DFT results

## Fe2Co4InAl (R-3m), +3.6% biaxial strain in the (0001) plane, other dimensions held
DFT (PBEsol) results
remark: doubtful
DOS within ~0.2 eV of EF: 0.332 states/eV per atom
degree of spin polarisation around EF: 31.88 %

## CsCl-type HgLa (Pm3̄m, no. 221), +3% biaxial strain in the (001) plane
r²SCAN+D4 results
calculated bandgap energy: 0.0 eV

## Mn2PBr (Cm), +2% uniaxial strain along [100]
PET-OMat-S (machine-learned potential) results
remark: doubtful: it relaxed to a cell whose proportions differ from the given one's by over 8%
mean atomic volume: 18 Å3/atom

## AlTaO4 (P-4m2)
DFT-LDA results
volumetric mass density: 7.891 g/cm³
mean nearest-neighbour distance: 1.902 Å
lattice parameter along the a axis: 3.366 Å
c-axis lattice parameter: 5.050 Å
mean distance between the aluminum site and the 4 closest atoms: 1.900 Å
measured: AlTaO4 (alumotantite, Pbcn): density = 7.47 g/cm³

## In₂Al₂Ba₃ (Immm, no. 71)
MS2 results
remark: doubtful: it includes the strain energy of another functional's geometry
formation enthalpy: -0.3 eV per atom

## Ge₃Si₃N₈ (R3, no. 146), -2.4% uniaxial strain along [0001]
PBE+D3 results
remark: doubtful
mh* (harmonic average over directions): 1.337 m_e

## InF₃ (Pm3̄m, no. 221), -3% biaxial strain in the (110) plane
GW (G0W0@PBE) results
calculated direct gap Eg,dir: 7.775 eV
measured: unstrained InF3 (R-3c): band gap = 8.2 eV

## VHfCu₂O₄ (P4/mmm, no. 123)
PET-OMat-S (machine-learned potential) results
C44: 18.15 GPa
Poisson's ratio (Voigt–Reuss–Hill average): 0.401
speed of sound (longitudinal, polycrystalline): 5.414 km s⁻¹
transverse sound velocity vt of the polycrystalline aggregate: 2.204 km s⁻¹
elastic-constant Debye temperature TD: 338.0 K